## WSSe (space group P-6m2, no. 187), P-6m2-ordered, unlike-pair fraction 7%
DFT-r2SCAN results
remark: doubtful: it includes the strain energy of another functional's geometry
energy per atom referenced to the P-6m2-ordered phase with 0% unlike pairs: -1.371 meV atom⁻¹